r²SCAN+rVV10 run on V₆FeIr (space group #200) finished: density of electronic states g(E) within roughly 0.4 eV on either side of the Fermi level = 0.703 states/eV per atom
PBEsol run on La2Ni4AuSb3 (space group P-4m2) finished: density of electronic states g(E) within roughly 0.4 eV on either side of the Fermi level = 0.602 states/eV per atom
BLYP run on Mg₃Au₁₂In (space group #123), neutral Au self-interstitial (Auᵢ), 32 atoms per supercell finished: density of electronic states g(E) within roughly 0.4 eV on either side of the Fermi level = 0.282 states/eV per atom
r²SCAN+SOC run on La₂Au₃AgAl₄ (space group #115), neutral Al vacancy (V_Al) (site 1 of 3), 30 atoms per supercell finished: density of electronic states g(E) within roughly 0.4 eV on either side of the Fermi level = 0.544 states/eV per atom
OFR2 run on SrCa₂Cu₂ (space group #127), La dopant on a Sr site (La_Sr), 1 of 6 replaced finished: density of electronic states g(E) within roughly 0.4 eV on either side of the Fermi level = 0.716 states/eV per atom
HSE06 run on LaY₃Te₄ (space group #65), neutral Te vacancy (V_Te) (next to 1 La and 5 Y), 48 atoms per supercell finished: density of electronic states g(E) within roughly 0.4 eV on either side of the Fermi level = 0.514 states/eV per atom
r²SCAN+SOC run on HoCoIn₅ (space group #123), Ni dopant on a Co site (Ni_Co), 1 of 4 replaced (remark: doubtful) finished: density of electronic states g(E) within roughly 0.4 eV on either side of the Fermi level = 0.555 states/eV per atom
HSE06 run on tetragonal Nb₄N₃ finished: density of electronic states g(E) within roughly 0.4 eV on either side of the Fermi level = 0.316 states/eV per atom